Computed values

r2SCAN+rVV10 run on C24H18Cu2I2N4O3 (space group C2) finished: mean Bader atomic volume of nitrogen = 13.6 Å3, mean Bader atomic volume of hydrogen = 5.8 Å3, mean Bader atomic volume of copper = 14.8 Å3, mean Bader atomic volume of carbon = 9.7 Å3, mean Bader atomic volume of oxygen = 16.3 Å3, mean Bader atomic volume of iodine = 40.5 Å3
r2SCAN run on DyCuSb2 (space group P4/nmm) finished: mean Bader atomic volume of dysprosium = 17.5 Å3, mean Bader atomic volume of copper = 14.9 Å3, mean Bader atomic volume of antimony = 29.1 Å3
r2SCAN run on V12ZnSn3 (space group Pmmm) finished: mean Bader atomic volume of vanadium = 13.3 Å3, mean Bader atomic volume of zinc = 17.2 Å3, mean Bader atomic volume of tin = 23.1 Å3
r2SCAN+rVV10 run on BaSnSb2 (space group I4/mcm) finished: mean Bader atomic volume of barium = 27.7 Å3, mean Bader atomic volume of tin = 27.3 Å3, mean Bader atomic volume of antimony = 39.4 Å3
r2SCAN+rVV10 run on K3Pu2HfSe6 (space group C2/m) finished: mean Bader atomic volume of potassium = 21.3 Å3, mean Bader atomic volume of plutonium = 22.4 Å3, mean Bader atomic volume of hafnium = 14.1 Å3, mean Bader atomic volume of selenium = 36.5 Å3
r2SCAN run on CuGa3As2Se2 (space group P-4m2) finished: mean Bader atomic volume of copper = 15.2 Å3, mean Bader atomic volume of gallium = 16.1 Å3, mean Bader atomic volume of arsenic = 28.5 Å3, mean Bader atomic volume of selenium = 28.9 Å3
r2SCAN run on Mg5Ag (space group R32) finished: mean Bader atomic volume of magnesium = 10.1 Å3, mean Bader atomic volume of silver = 46.7 Å3
r2SCAN+rVV10 run on Ag5GaBr8 (space group I-4m2) finished: mean Bader atomic volume of silver = 23.2 Å3, mean Bader atomic volume of gallium = 12.8 Å3, mean Bader atomic volume of bromine = 36.7 Å3
r2SCAN+rVV10 run on BaRh4Bi12 (space group Im-3) finished: mean Bader atomic volume of barium = 27.1 Å3, mean Bader atomic volume of rhodium = 20.7 Å3, mean Bader atomic volume of bismuth = 29.5 Å3
r2SCAN+rVV10 run on TaNi2TeSe (space group Pnma) finished: mean Bader atomic volume of nickel = 12.2 Å3, mean Bader atomic volume of tantalum = 13.4 Å3, mean Bader atomic volume of tellurium = 28.4 Å3, mean Bader atomic volume of selenium = 26.2 Å3
r2SCAN+rVV10 run on Au4I3Cl (space group Cmm2) finished: mean Bader atomic volume of gold = 24.0 Å3, mean Bader atomic volume of iodine = 39.1 Å3, mean Bader atomic volume of chlorine = 27.0 Å3
r2SCAN run on Mg2Au5Ge (space group Cmmm) finished: mean Bader atomic volume of magnesium = 5.7 Å3, mean Bader atomic volume of gold = 22.2 Å3, mean Bader atomic volume of germanium = 17.4 Å3
r2SCAN+rVV10 run on Rb2TbHoTe4 (space group P2/m) finished: mean Bader atomic volume of rubidium = 29.5 Å3, mean Bader atomic volume of terbium = 18.5 Å3, mean Bader atomic volume of holmium = 17.6 Å3, mean Bader atomic volume of tellurium = 49.4 Å3
r2SCAN run on Mg4Ir (space group I4/m) finished: mean Bader atomic volume of magnesium = 7.3 Å3, mean Bader atomic volume of iridium = 59.7 Å3
r2SCAN run on CsCl-type RuSi (space group Pm-3m) finished: mean Bader atomic volume of ruthenium = 15.1 Å3, mean Bader atomic volume of silicon = 9.6 Å3
r2SCAN+rVV10 run on Na2Ag2ThTe4 (space group C2/m) finished: mean Bader atomic volume of sodium = 10.8 Å3, mean Bader atomic volume of silver = 21.9 Å3, mean Bader atomic volume of thorium = 23.3 Å3, mean Bader atomic volume of tellurium = 43.9 Å3
r2SCAN run on ScV2Ru3 (space group P4/mmm) finished: mean Bader atomic volume of scandium = 9.7 Å3, mean Bader atomic volume of vanadium = 9.4 Å3, mean Bader atomic volume of ruthenium = 19.1 Å3
r2SCAN run on ZrFeCo2 (space group R-3m) finished: mean Bader atomic volume of zirconium = 14.0 Å3, mean Bader atomic volume of iron = 12.9 Å3, mean Bader atomic volume of cobalt = 13.9 Å3
r2SCAN+rVV10 run on Tl5Rh2Cl12 (space group C2/m) finished: mean Bader atomic volume of thallium = 26.8 Å3, mean Bader atomic volume of rhodium = 13.9 Å3, mean Bader atomic volume of chlorine = 26.6 Å3
r2SCAN run on ScZrRuRh (space group P4mm) finished: mean Bader atomic volume of scandium = 10.2 Å3, mean Bader atomic volume of zirconium = 12.9 Å3, mean Bader atomic volume of ruthenium = 22.4 Å3, mean Bader atomic volume of rhodium = 22.4 Å3
r2SCAN+rVV10 run on Na4Au2BiSb (space group Amm2) finished: mean Bader atomic volume of sodium = 10.5 Å3, mean Bader atomic volume of gold = 34.1 Å3, mean Bader atomic volume of bismuth = 48.2 Å3, mean Bader atomic volume of antimony = 46.2 Å3
r2SCAN run on Lu3Y13O24 (space group C2) finished: mean Bader atomic volume of lutetium = 12.5 Å3, mean Bader atomic volume of yttrium = 12.9 Å3, mean Bader atomic volume of oxygen = 16.0 Å3
r2SCAN run on VNi2Pt2 (space group C2/c) finished: mean Bader atomic volume of vanadium = 8.9 Å3, mean Bader atomic volume of nickel = 10.7 Å3, mean Bader atomic volume of platinum = 17.0 Å3
r2SCAN run on Ti2PtCu2AuZn2 (space group P-4m2) finished: mean Bader atomic volume of titanium = 9.8 Å3, mean Bader atomic volume of platinum = 21.9 Å3, mean Bader atomic volume of copper = 13.9 Å3, mean Bader atomic volume of gold = 21.8 Å3, mean Bader atomic volume of zinc = 12.2 Å3